Simulation summary

V_O in amorphous In-Nb-O (In:Nb = 5:1 at. ratio), E_F = E_CBM, μ = ½E(O₂) by r²SCAN (remark: a learned potential made the glass; not checked against measurements; single trapped electrons weren't searched, and may be lower in hybrids; some of its traps are shallow in r2SCAN, and may ionise in a larger cell; at some sites another trap is over 1 eV lower) → standard deviation over sites of the formation energy (charge 0) 0.59 eV
zinc-blende BN, hydrogen–hydrogen defect pair (Hᵢ–Hᵢ), charge 0, C3v symmetry, atom: the defect's H nearest to N, with 1 N and 1 B as neighbours by r²SCAN → on-site force constant (stiffest axis, with all other atoms held) 51.4 eV/Å², on-site force constant (middle axis, with all other atoms held) 2.32 eV/Å², on-site force constant (softest axis, with all other atoms held) 2.13 eV/Å², harmonic zero-point energy with H less that with D 92 meV
silanol-terminated SiO₂(101) in the α-cristobalite structure, α_OH = 4.9 OH/nm² (single silanols only), reaction O-Ni(acac)* + H2S → O-Ni(SH)* + Hacac (co-reactant's ligand exchange; following O-H* + Ni(acac)2 → O-Ni(acac)* + Hacac; the grafted Ni is bonded to one O and one OH of the surface), in-plane supercell area 1.63 nm² by transition-state theory on ωB97M-V//r2SCAN+rVV10 (remark: r2SCAN+rVV10 missed its lab check on barriers; the products lie above the transition state) → log10 of the rate of crossing the barrier in s⁻¹ (from the gas at 1 Torr, per free site, 100 °C) 0.5, log10 of the rate of crossing the barrier in s⁻¹ (from the gas at 1 Torr, per free site, 200 °C) 0.8, log10 of the rate of crossing the barrier in s⁻¹ (from the gas at 1 Torr, per free site, 300 °C) 1.0, log10 of the rate of crossing the barrier in s⁻¹ (from the gas at 1 Torr, per free site, 400 °C) 1.2, log10 of the rate constant of crossing the barrier in s⁻¹ (from the adsorbed state, 100 °C) 4.6, log10 of the rate constant of crossing the barrier in s⁻¹ (from the adsorbed state, 200 °C) 6.3
gas-phase ligand exchange Nb((CH3)3CN)(N(CH3)2)3 + AlH(CH3)2 → NbH((CH3)3CN)(N(CH3)2)2 + Al(N(CH3)2)(CH3)2 by PW6B95-D3(BJ)//ωB97X-D3(BJ) (remark: not checked against measurements) → reaction enthalpy at 298 K -6.2 kJ/mol